DFT results

rev-vdW-DF2 gives an ordered monolayer of the thiol C11H22S (R-SH → RS* + H*, R = undec-10-enyl, H* on a surface anion) on clean monoclinic WO3(001) (1.84 molecules per nm², 1 per cell) (remark: this kind of calculation missed its lab check; such tilts were far too large; protons moved, so the layer isn't quite the equation's product) a θ_tilt of the chains (vs surface normal) of 71 deg. rev-vdW-DF2 gives an ordered monolayer of the carboxylic acid C5H10O2 (R-COOH → RCOO* + ½ H2, R = butyl) on clean Ru(0001) (5.29 molecules per nm², 1 per cell) (remark: this kind of calculation missed its lab check; such tilts were far too large) a θ_tilt of the chains (vs surface normal) of 31 deg. rev-vdW-DF2 gives an ordered monolayer of the carboxylic acid C5H10O2 (R-COOH → RCOO* + H*, R = butyl, H* on a surface anion) on bare α-Al2O3(0001) slab (5.11 molecules per nm², 1 per cell) (remark: this kind of calculation missed its lab check; such tilts were far too large) a θ_tilt of the chains (vs surface normal) of 31 deg. rev-vdW-DF2 gives an ordered monolayer of the thiol C11H24S (R-SH → RS* + ½ H2, R = undecyl) on clean Cu(111) (3.64 molecules per nm², 1 per cell) (remark: this kind of calculation missed its lab check; without the metal adatoms that real thiolates bind; such tilts were far too large) a θ_tilt of the chains (vs surface normal) of 53 deg. rev-vdW-DF2 gives an ordered monolayer of the amine C6H7N (R-NH2 → RNH2*, R = phenyl) on adsorbate-free anatase TiO2(101) (2.58 molecules per nm², 1 per cell) (remark: this kind of calculation missed its lab check; such tilts were far too large) a θ_tilt of the chains (vs surface normal) of 61 deg. rev-vdW-DF2 gives an ordered monolayer of the thiol C6H5F9S (R-SH → RS* + H*, R = 1H,1H,2H,2H-perfluorohexyl, H* on a surface anion) on clean monoclinic HfO2(-111) (2.29 molecules per nm², 1 per cell) (remark: this kind of calculation missed its lab check; such tilts were far too large) a θ_tilt of the chains (vs surface normal) of 61 deg. rev-vdW-DF2 predicts that an ordered monolayer of the thiol C11H22S (R-SH → RS* + ½ H2, R = undec-10-enyl) on bare Mo(110) (3.58 molecules per nm², 1 per cell) (remark: this kind of calculation missed its lab check; such tilts were far too large) has a θ_tilt of the chains (vs surface normal) of 50 deg. rev-vdW-DF2 predicts that an ordered monolayer of the phosphonic acid C6H7O3P (R-PO(OH)2 → RPO3H* + ½ H2, R = phenyl) on clean W(110) (3.54 molecules per nm², 1 per cell) (remark: this kind of calculation missed its lab check; such tilts were far too large) has a θ_tilt of the chains (vs surface normal) of 37 deg. rev-vdW-DF2 predicts that an ordered monolayer of the phosphonic acid C10H6F17O3P (R-PO(OH)2 → RPO3H* + ½ H2, R = 1H,1H,2H,2H-perfluorodecyl) on clean Au(111) (2.29 molecules per nm², 1 per cell) (remark: this kind of calculation missed its lab check; such tilts were far too large; without the herringbone reconstruction) has a θ_tilt of the chains (vs surface normal) of 57 deg. rev-vdW-DF2 gives an ordered monolayer of the phosphonic acid C8H19O3P (R-PO(OH)2 → RPO3H* + ½ H2, R = octyl) on pristine TiN(100) (3.74 molecules per nm², 1 per cell) (remark: this kind of calculation missed its lab check; such tilts were far too large) a θ_tilt of the chains (vs surface normal) of 51 deg.